DFT results

- Re_5 cluster supported on a WS₂ monolayer, lowest form found, unreacted with the surface: r2SCAN+rVV10 (remark: this method missed its lab check; rests on an intact structure that is metastable against reacting with the surface) energy cost of dividing into two surface-bound clusters with 3 and 2 atoms 5.34 eV
- Zn_5 on θ-TaN(0001) terminated by 1 ML NH at the next N sites, lowest form found, unreacted with the surface: r2SCAN+rVV10 (remark: this method missed its lab check; includes a change of depth between the clusters; a larger cell may hold a lower, longer shape; the program warned about an electronic state; the slab's magnetism may be an artefact; an idealized termination) energy cost of dividing into two surface-bound clusters with 3 and 2 atoms 1.55 eV